First-principles data

Crystal, Symmetry, Method, Result
Ti₂Zn₁₇, R3̄m, DFT (r2SCAN), density of states at the Fermi level 0.32 per eV per atom
Sc4RuCu2In, R-3m, DFT (r2SCAN), CIE L* 73; colour parameter a* -2; yellowness (b*) -1; chroma (C*_ab) 2
Rb₃La₂NpTe₆, C2/m, r2SCAN+rVV10 shifted to the HSE06 gap, "calculated offset of the absorption onset above the band gap 0.48 eV; direct-transition absorption onset at α = 10 × 10⁴ cm⁻¹ 3.35 eV; linear absorption coefficient (direct transitions, 589 nm) 0.00 per μm; ideal solar conversion efficiency of a 0.5 micron thick PV cell without phonon-assisted absorption 12.5 %"
Sr3OTe2, C2/c, r2SCAN+rVV10, hole effective mass along the b axis 1.3 m₀; hole mass 3° off the bc-plane normal 1.4 m₀; m* of holes at 3° from the c-axis 2.1 m₀
La₂Ir₄InGa₃, P4̄m2, DFT (r2SCAN), reflectivity (450 nm) 55 %; reflectivity (550 nm) 54 %; reflectivity (633 nm) 55 %; reflectivity (650 nm) 54 %
Ge₃TeSe₂, P2₁/m, r2SCAN+rVV10, average electron effective mass 0.24 m₀
Bi₂CuO₄ (bismuth cuprate), I4cm, DFT (r2SCAN), mean atomic spin moment of copper including its induced spin density 0.89 Bohr magnetons
Sr₂Am(PO₄)₂, R3̄m, DFT (r2SCAN), magnetic polarization J 0.49 T